First-principles data

Compound, Space group, System, Functional, Frequency of the lowest Γ-point optical mode (negative values denote imaginary frequencies) [cm-1]
InGa4PAs4, R3m, +0.75% biaxial strain in the (0001) plane, GGA-PBEsol, 37.30